Computed values

Formula & Symmetry & Case & Functional & Remark & Density of states within about 0.2 eV of the Fermi level [states/eV per atom] \\
\hline
InBaTeO6 & P312, No. 149 & (11-20) face, thickness t = 5.5 Å & MS0 & - & 1.193 \\
calcium lanthanum oxide (CaLa2O2) & I4/mmm, No. 139 & (100) face, thickness t = 8.2 Å & GGA-PBEsol & doubtful & 0.835 \\